Simulation summary

N4Ti3 (space group C2/m) was studied in DFT-r2SCAN, where its ΔE_f equals -1.65 eV/atom.
Ba2RhZn (space group P6_3/mmc) was studied in r²SCAN+rVV10, where its atomic volume equals 35.0 Å3/atom.
Within DFT-r2SCAN, marcasite-type As2Ru(010) (space group Pnnm) is found to have a surface energy of 1.44 J m⁻².
BaNb3O6 (space group P6_322) was studied in DFT-r2SCAN (remark: with most of the surface rearranged), where its weighted surface energy γ̄ (Wulff shape) equals 1.15 J m⁻², its ECS flatness equals 1.27, its crystal elongation from the Wulff construction equals 1, its Wadell sphericity of the Wulff polyhedron equals 0.92 and its energy of formation of a 5 nm nanocrystal equals -2.720 eV/atom.
When Li2In2GeSe6 (Cc) is measured, the band gap is 2.3 eV. Li2In2GeSe6 (space group Cc) was studied in DFT-HSE06, where its calculated energy band gap equals 2.14 eV.
The (31-42) surface of Tl3AsSe3 (space group R3m) was studied in r²SCAN+rVV10, where its surface energy equals 0.29 J m⁻².
Ti4Zn2O (space group Fd-3m) was studied in DFT-r2SCAN, where its density equals 5.84 g/cm^3, its E_hull (compound itself excluded from the hull) equals 37 meV/atom, its E_coh equals 4.47 eV/atom and its DOS(E_F) equals 0.52 per eV per atom.
Within DFT-r2SCAN, CuIn2Sn2 (space group P4bm) is found to have a total magnetic moment per atom of 0.00 μB per atom.
BiBr4Fe (space group P4/nnc) was studied in DFT-r2SCAN, where its calculated energy band gap equals 0.85 eV.
Within DFT-r2SCAN, interstitial He in Ca2Ta6C7 (space group P-3m1) is found to have a binding energy (BE) of one additional He atom of -1.24 eV, a ΔV on adding one He atom of 5.1 Å³ and a change in total cell magnetisation on addition of one helium atom of 0.00 μ_B.
Within DFT-r2SCAN, a neutral silver-site vacancy (V(Ag)) in Ag3Ge3P6Pb2 (space group I-43m) (Ag-rich conditions) is found to have an E_f of 0.74 eV.
Within DFT-r2SCAN, Mo6Os7Ir2N3 (space group P-62m) is found to have a modulus of rigidity (G) of 215 GPa and an E of 543 GPa.
Within DFT-r2SCAN, AlGeRe (space group P4/nmm) is found to have a calculated energy band gap of 0.37 eV.
Within r²SCAN+rVV10, KCN (space group Pmmn) is found to have an atomic volume of 21.9 Å3/atom.
BrCs6F35NbTa5 (space group P1) was studied in r²SCAN+rVV10, where its total magnetic moment per atom equals 0.00 μB per atom.
The (10-10) surface of TlGa11Sb12 (space group P3m1) was studied in r²SCAN+rVV10, where its surface energy equals 0.74 J m⁻².
F48Mn16Sr7Zn (space group P31m) was studied in DFT-HSE06, where its optical dielectric constant equals 2.08.
Al3CuHfSc (space group R-3m) was studied in DFT-r2SCAN (remark: the magnetic order is undecided), where its total magnetic moment per atom equals 0.14 μB per atom.
Cs2HgBe11NiHf12Te12 (space group P1) was studied in r²SCAN+rVV10, where its modulus of rigidity (G) equals 28 GPa and its E equals 67 GPa.
Within r²SCAN+rVV10, ThZr4Ti2TcSe16 (space group C2/m) is found to have a density of 5.61 g/cm^3, an E_hull (compound itself excluded from the hull) of 88 meV/atom and an E_coh of 5.08 eV/atom.
Within r²SCAN+rVV10, CuS2SbSeSr (space group Pmn2_1) is found to have a total magnetic moment per atom of 0.00 μB per atom.
Within learned potential, on a structure that it relaxed and DFT didn't, IrOs(103) (space group P4/mmm) (slab: large) is found to have an E_ads(N) from an ML potential on its own relaxed geometry without DFT relaxation of -0.95 eV, an E_ads(O) from an ML potential on its own relaxed geometry without DFT relaxation of -0.20 eV and an adsorption energy of N relative to that of O from a machine-learned potential, on a structure relaxed with that potential rather than DFT of -0.74 eV.
Ge4Ti5 (space group P6_3/mcm) (compare: structure) was studied in BEEF-vdW, where its BEEF-vdW formation energy equals -0.634 eV/atom, its BEEF-vdW ensemble standard deviation of the formation energy equals 0.134 eV/atom, its uncertainty in the energy above the trial's reported lower-energy polymorph equals 15 meV/atom and its ensemble probability of being more stable than the lower-energy structure reported in its trial equals 31 %.
Al2Ba6O9(101) (space group I4/m) was studied in r²SCAN+rVV10, where its semilocal ionisation potential IP = E_vac − E_V equals 4.42 eV and its semilocal EA equals 1.52 eV.
HfNb3In10 (space group Amm2) was studied in DFT-r2SCAN, where its ΔE_f equals -0.16 eV/atom.
Within r²SCANh, Ca7O24Os4Y5 (space group P1) is found to have a calculated energy band gap of 0.56 eV.
wurtzite GaAs (space group P63mc) was studied in r²SCANh, where its total magnetic moment per atom equals 0.00 μB per atom.
Rh2SbSi(001) (space group P2_1/m) was studied in DFT-PBEsol, where its work function equals 4.72 eV.
Within DFT-r2SCAN, La2O7Sn2 pyrochlore is found to have a weighted surface energy γ̄ (Wulff shape) of 1.24 J m⁻², a surface area fraction of the dominant form on the equilibrium crystal shape of 100 %, an ECS flatness of 1, a crystal elongation from the Wulff construction of 1, a Wadell sphericity of the Wulff polyhedron of 0.90 and an energy of formation of a 5 nm nanocrystal of -2.670 eV/atom.
Ag2O7Ru2 (space group Fd-3m) was studied in r²SCANh, where its calculated energy band gap equals 0.29 eV.
Experiment gives O2Ti (phase not stated) a formation enthalpy of -944.7 kJ/mol, or -3.264 eV/atom (298 K). O2Ti (space group C2/m) was studied in DFT-r2SCAN, where its ΔE_f equals -3.29 eV/atom.
Within DFT-r2SCAN, B4FMg2Ti (space group R-3m) is found to have an atomic volume of 9.8 Å3/atom.